First-principles data

Compound & Case & Theory & Remark & Result \\
\hline
amorphous Hf2Si2O5N2 & reaction Hf-N + H2 → Hf-H + H-N of one molecule with one Hf-N bond, at one 2.46 Å bond picked as typical, with the attacked Hf bonded to 5 O and 3 N, and the leaving N to 1 Si and 3 Hf at angles of 94°, 94° and 127° to the bond & r2SCAN+rVV10 & barely checked against measurements; a learned potential made the glass; probably about 0.2 eV too low, to judge by coupled cluster on molecules; the search is unsure in glasses with a metal; a higher saddle may lie on the way & energy of the activated complex relative to the free gas and the bare glass 2.04 eV; E_a (from the molecule's lowest state next to the bond) 1.04 eV \\
a-GeS2 & reaction Ge-S + HCl → Ge-Cl + H-S of one molecule with one Ge-S bond, one bond chosen as representative, 2.21 Å long, coordination 4 S at the attacked Ge and 2 Ge at the leaving S, angle at that S 98° & rev-vdW-DF2 on r2SCAN+rVV10 geometries & barely checked against measurements; a learned potential made the glass; probably about 0.2 eV too low, to judge by coupled cluster on molecules; leaves out any barrier to the bond's final parting & energy of the activated complex relative to the free gas and the bare glass 1.01 eV; E_a (from the molecule's lowest state next to the bond) 0.79 eV \\
a-Y2O3 & reaction Y-O + NH3 → Y-NH2 + H-O of one molecule with one Y-O bond, attack at the Y of one YO6 unit, on a typical 2.21 Å bond whose leaving O is shared by 4 Y at 94°, 106° and 132° to it & r2SCAN on r2SCAN+rVV10 geometries & barely checked against measurements; a learned potential made the glass; other bonds change too; probably about 0.2 eV too low, to judge by coupled cluster on molecules; the search is unsure in glasses with a metal; the highest of 2 saddles; the attacked bond doesn't fully break; includes a lasting rearrangement of the glass & energy of the activated complex relative to the free gas and the bare glass 2.22 eV \\
a-HfSiO4 & reaction Si-O + NH3 → Si-NH2 + H-O of one molecule with one Si-O bond, average of 3 typical bonds & r2SCAN+rVV10 & barely checked against measurements; a learned potential made the glass; probably about 0.2 eV too low, to judge by coupled cluster on molecules; the search is unsure in glasses with a metal; at some sites the attacked bond doesn't fully break; the search may have missed a lower form; at some sites a higher saddle may lie on the way & energy of the activated complex relative to the free gas and the bare glass 1.49 eV \\
amorphous ZrSiO4 & reaction Zr-O + NH3 → Zr-NH2 + H-O of one molecule with one Zr-O bond, mean over 3 typical bonds & rev-vdW-DF2 on r2SCAN+rVV10 geometries & barely checked against measurements; a learned potential made the glass; probably about 0.2 eV too low, to judge by coupled cluster on molecules; the search is unsure in glasses with a metal; at some sites the attacked bond doesn't fully break; at some sites it includes a lasting rearrangement of the glass & energy of the activated complex relative to the free gas and the bare glass 2.12 eV \\
hydrogenated amorphous silicon carbonitride (SiCN:H) with 21% H (modelled as Si46N32C26H28) & reaction Si-H + HCl → Si-Cl + H2 of one molecule with one Si-H bond, at one 1.49 Å bond picked for a low transition state and for a low product, with the attacked Si bonded to 1 H, 2 N and 1 C, and the leaving H to 1 Si & r2SCAN+rVV10 & barely checked against measurements; the glass is a bond-switching model; this glass's gap and easiest reactions may be those of defects; probably about 0.2 eV too low, to judge by coupled cluster on molecules & energy of the activated complex relative to the free gas and the bare glass 0.78 eV; E_a (from the molecule's lowest state next to the bond) 1.04 eV \\
amorphous SiO2 surface with a coverage of 4.1 OH/nm² & etch step (*O)SiF3 + HCl(g) + NH3(g) → *OH + NH3(g) + SiClF3(g) (HCl breaking the last Si-O back bond, with NH3 as the proton's relay; once the site has reacted with 2 HF), Si site with initial Si-F bond lengths of 1.56, 1.57 and 1.57 Å and Si-O of 1.60 Å, cleavage of the 1.60 Å bond, 1.45 nm² surface cell & HSE06-D3(BJ)//r2SCAN+rVV10 & r2SCAN+rVV10 missed its lab check on barriers; a barrierless path may exist; a higher saddle may lie on the way; one patch of a glass that a learned potential made; one site of one small amorphous model; the saddle covers only a later part of the step; the surface is metastable, as it has a lower form & relative TS energy (separated reactants = 0) -0.41 eV \\
glassy SiO_x at x = 1.75 (Si40O70 structural model) & reaction Si-Si + HCl → Si-Cl + H-Si of one molecule with one Si-Si bond, one typical bond, r = 2.34 Å, attacked Si with CN_O = 3 and CN_Si = 1, leaving Si with CN_O = 3 and CN_Si = 1, leaving-atom angles to the bond 102°/115°/120° & r2SCAN+rVV10 & barely checked against measurements; the glass is a bond-switching model; other bonds change too; probably about 0.2 eV too low, to judge by coupled cluster on molecules; the highest of 2 saddles & energy of the activated complex relative to the free gas and the bare glass 1.31 eV; E_a (from the molecule's lowest state next to the bond) 1.55 eV \\
SiOCN (amorphous, 11 at% H, model formula Si40O40N18C10H14) & reaction Si-O + HCl → Si-Cl + H-O of one molecule with one Si-O bond, average of 3 typical bonds & r2SCAN on r2SCAN+rVV10 geometries & barely checked against measurements; the glass is a bond-switching model; probably about 0.2 eV too low, to judge by coupled cluster on molecules; many such bonds gave no path; at some sites the attacked bond doesn't fully break; at some sites a higher saddle may lie on the way & energy of the activated complex relative to the free gas and the bare glass 2.12 eV; E_a (from the molecule's lowest state next to the bond) 2.02 eV \\
amorphous Al2SiO5 & reaction Al-O + H2 → Al-H + H-O of one molecule with one Al-O bond, at one 1.7 Å bond picked for a low transition state and for a low product, with the attacked Al bonded to 4 O, and the leaving O to 2 Al at an angle of 126° to the bond & PBE0-D3(BJ) on r2SCAN+rVV10 geometries & barely checked against measurements; a learned potential made the glass; other bonds change too; probably about 0.2 eV too low, to judge by coupled cluster on molecules; the search is unsure in glasses with a metal; the attacked bond doesn't fully break & energy of the activated complex relative to the free gas and the bare glass 0.70 eV; E_a (from the molecule's lowest state next to the bond) 0.76 eV \\
hydrogenated amorphous silicon-carbon alloy (a-SiC:H) with 42 at.% H (model composition Si40C44H60) & reaction Si-Si + HBr → Si-Br + H-Si of one molecule with one Si-Si bond, average of 3 typical bonds & PBE0-D3(BJ) on r2SCAN+rVV10 geometries & barely checked against measurements; the glass is a bond-switching model; probably about 0.2 eV too low, to judge by coupled cluster on molecules; many such bonds gave no path & energy of the activated complex relative to the free gas and the bare glass 1.71 eV; E_a (from the molecule's lowest state next to the bond) 1.45 eV \\
a-GeSe2 & reaction Ge-Se + NH3 → Ge-NH2 + H-Se of one molecule with one Ge-Se bond, one bond chosen as representative, 2.35 Å long, coordination 4 Se at the attacked Ge and 2 Ge at the leaving Se, angle at that Se 107° & r2SCAN on r2SCAN+rVV10 geometries & barely checked against measurements; a learned potential made the glass; probably about 0.2 eV too low, to judge by coupled cluster on molecules; the highest of 2 saddles & energy of the activated complex relative to the free gas and the bare glass 1.42 eV; E_a (from the molecule's lowest state next to the bond) 1.33 eV \\
a-La2O3 & reaction La-O + H2 → La-H + H-O of one molecule with one La-O bond, average of 2 typical bonds & rev-vdW-DF2 on r2SCAN+rVV10 geometries & barely checked against measurements; a learned potential made the glass; probably about 0.2 eV too low, to judge by coupled cluster on molecules; the search is unsure in glasses with a metal; many such bonds gave no path; the molecule may have easier ways to react; at some sites the attacked bond doesn't fully break; the product is barely a minimum; at some sites it includes a lasting rearrangement of the glass & energy of the activated complex relative to the free gas and the bare glass 0.95 eV \\
a-Y2Si2O7 & reaction Si-O + NH3 → Si-NH2 + H-O of one molecule with one Si-O bond, attack at Si with 4 O nearest neighbors, breaking a typical 1.64 Å bond to O, which has 1 Si and 2 Y neighbors and bond angles of 121° and 128° with that bond & rev-vdW-DF2 on r2SCAN+rVV10 geometries & barely checked against measurements; a learned potential made the glass; other bonds change too; probably about 0.2 eV too low, to judge by coupled cluster on molecules; the search is unsure in glasses with a metal; the highest of 4 saddles; the H passes by way of another atom; a higher saddle may lie on the way & energy of the activated complex relative to the free gas and the bare glass 2.42 eV \\
a-La2Si2O7 & reaction La-O + CH3OH → La-OCH3 + H-O of one molecule with one La-O bond, single site chosen for a low-energy TS and product: bond length 2.16 Å, La under attack bound to 6 O, departing O bound to 3 La with angles of 127° and 138° to that bond & r2SCAN+rVV10 & barely checked against measurements; a learned potential made the glass; other bonds change too; probably about 0.2 eV too low, to judge by coupled cluster on molecules; the search is unsure in glasses with a metal; the attacked bond doesn't fully break & energy of the activated complex relative to the free gas and the bare glass -0.34 eV \\
(111) surface of diamond covered with hydrogen except at the reaction site & reaction PH3(g) → PH2* + H* (dissociative adsorption) at two neighbouring top atoms (bare C and bare C), 0.88 nm² slab cell & rev-vdW-DF2//r2SCAN+rVV10 & r2SCAN+rVV10 missed its lab check on barriers; a spin crossing wasn't calculated; a structure isn't fully relaxed; its electronic state is in doubt & saddle-point energy relative to the separated reactants -0.30 eV \\
F-terminated Ge(110) with one F per top-layer Ge atom & etch step (*Ge)GeF3 + Br(g) → *Ge• + GeBrF3(g) (Br• breaking the last Ge-Ge back bond; once the site has reacted with 2 F2), lateral cell area of 1.36 nm² & HSE06-D3(BJ)//r2SCAN+rVV10 & this method missed its lab check on barriers; semilocal DFT tends to lower or remove radicals' barriers; without the halogen atom's spin-orbit coupling & transition-state energy vs. reactants at infinite separation 0.23 eV \\
Si0.5Ge0.5(100)-(2×1) with one Cl per dimer atom & etch step (*Ge)(*Si)GeCl2 + Cl(g) → (*Ge)GeCl3 + *Si• (Cl• breaking the Ge-Si back bond, from the Ge side; once the site has reacted with 1 Cl2), at a site where one Ge atom starts bonded to Cl at 2.18, Cl at 2.27, Si at 2.44, Ge at 2.53 Å, 1.22 nm² cell & r2SCAN+rVV10 & this method missed its lab check on barriers; includes the strain of a crowded layer; one random arrangement of the alloy; semilocal DFT tends to lower or remove radicals' barriers; the path was followed in a higher electronic state; the saddle may be that of another motion; without the halogen atom's spin-orbit coupling & transition-state energy vs. reactants at infinite separation -0.12 eV \\
a-Si4O5N2 & reaction Si-O + HBr → Si-Br + H-O of one molecule with one Si-O bond, lowest value found among bonds of this type & PBE0-D3(BJ) on r2SCAN+rVV10 geometries & barely checked against measurements; a learned potential made the glass; probably about 0.2 eV too low, to judge by coupled cluster on molecules & energy of the activated complex relative to the free gas and the bare glass -0.09 eV \\
amorphous Al3O3N & reaction Al-O + NH3 → Al-NH2 + H-O of one molecule with one Al-O bond, at one 1.98 Å bond picked as typical, with the attacked Al bonded to 3 O and 2 N, and the leaving O to 3 Al at angles of 88° and 123° to the bond & r2SCAN on r2SCAN+rVV10 geometries & barely checked against measurements; a learned potential made the glass; other bonds change too; probably about 0.2 eV too low, to judge by coupled cluster on molecules; the search is unsure in glasses with a metal & energy of the activated complex relative to the free gas and the bare glass 3.23 eV \\
amorphous ZnSnO3 & reaction Sn-O + NH3 → Sn-NH2 + H-O of one molecule with one Sn-O bond, at one 1.96 Å bond picked for a low transition state, with the attacked Sn bonded to 5 O, and the leaving O to 1 Sn and 2 Zn at angles of 110° and 112° to the bond & r2SCAN+rVV10 & barely checked against measurements; a learned potential made the glass; other bonds change too; probably about 0.2 eV too low, to judge by coupled cluster on molecules; the search is unsure in glasses with a metal; the attacked bond doesn't fully break; includes a lasting rearrangement of the glass; a higher saddle may lie on the way & energy of the activated complex relative to the free gas and the bare glass 1.01 eV \\
hydroxyl-terminated α-Al2O3(0001), 15.3 bridging OH per nm² & reaction O-AlMe(OiPr)* + O3 → O-AlMe(OCMe2-OOOH)* (oxidant's insertion; following O-H* + AlMe2(OiPr) → O-AlMe(OiPr)* + CH4; the grafted Al is bonded to one O and one OH of the surface), 1.37 nm² slab cell & HSE06-D3(BJ)//r2SCAN+rVV10 & not checked against measurements; a barrierless path may exist; a higher saddle may lie on the way; a lower path may exist; a spin crossing wasn't calculated; one determinant describes ozone poorly & saddle-point energy relative to the separated reactants -0.11 eV; activation energy of the reverse reaction 2.36 eV \\
a-SnO2 & reaction Sn-O + NH3 → Sn-NH2 + H-O of one molecule with one Sn-O bond, attack at the Sn of one SnO6 unit, on a typical 2.12 Å bond whose leaving O is shared by 4 Sn at 95°, 100° and 117° to it & PBE0-D3(BJ) on r2SCAN+rVV10 geometries & barely checked against measurements; a learned potential made the glass; other bonds change too; probably about 0.2 eV too low, to judge by coupled cluster on molecules; the search is unsure in glasses with a metal & energy of the activated complex relative to the free gas and the bare glass 2.37 eV \\
Si(111):H & reaction Cl(g) + H* → HCl(g) (abstraction by a radical) at a surface Si atom, periodic cell with a 1.15 nm² cross section & HSE06-D3(BJ)//r2SCAN+rVV10 & r2SCAN+rVV10 missed its lab check on barriers; a lower path may exist; a state is metallic, and so sensitive to the k-mesh; its electronic state is in doubt; other bonds change too & relative energy of the TS (separated reactants = 0) -0.67 eV; reverse activation energy relative to the adsorbed products 0.70 eV \\